With HSE06 (partly with r2SCAN force constants) + T-matrix and Boltzmann transport, we obtain for Ir on Zn's site in ZnInGaO4 [R3m] (ordered model, charge +3, no free-carrier scattering, averaged over directions) (remark: the same calculation in r2SCAN missed its lab check on dopants that give free carriers; the defect's scattering is probably a little low; the real, disordered material conducts heat much less well) a lattice thermal conductivity at 300 K (1e17 defects/cm³) of 24.6 W/(m K), a lattice thermal conductivity at 300 K (1e18 defects/cm³) of 24.4 W/(m K), a lattice thermal conductivity at 300 K (1e19 defects/cm³) of 22.8 W/(m K), a lattice thermal conductivity at 300 K (1e20 defects/cm³) of 16.5 W/(m K) and a lattice thermal conductivity at 300 K (1e21 defects/cm³) of 8.50 W/(m K).

Calculations on a substitutional Cl impurity at the C site in 4H-carborundum (polytype 4H, site C_h, q = -1, N$_{def}$ = 1E20 cm^-3, carrier scattering excluded) with r2SCAN + T-matrix and Boltzmann transport (remark: this method missed its lab check on dopants that give free carriers; the defect's scattering is probably a little low) yield a lattice thermal conductivity at 300 K (perpendicular to c) of 226 W/(m K) and a lattice thermal conductivity at 300 K (along c) of 194 W/(m K).

Calculations on a substitutional Ir impurity at the Si site in β-trisilicon tetranitride (defect charge +1, conc. 1E20 cm-3, w/o free-carrier scattering, directional avg.) with HSE06 (partly with r2SCAN force constants) + T-matrix and Boltzmann transport (remark: the same calculation in r2SCAN missed its lab check on dopants that give free carriers; the defect's scattering is probably a little low; this method makes the pure crystal's conductivity far too high) yield a lattice thermal conductivity at 300 K (with only the defect's force-constant change) of 90.8 W/(m K).

Calculations on Cr on Ga's site in beta-Ga2O3 [C2/m] (octahedral Ga site, charge +1, 2 unpaired electrons, no free-carrier scattering, 1e20 defects/cm³, averaged over directions) with HSE06 (partly with r2SCAN force constants) + T-matrix and Boltzmann transport (remark: the same calculation in r2SCAN missed its lab check on dopants that give free carriers; leaves out scattering by the defect's spin or reorientation; the change in the bonds probably reaches beyond the atoms calculated) yield a lattice thermal conductivity at 300 K (with only the defect's mass change) of 16.2 W/(m K).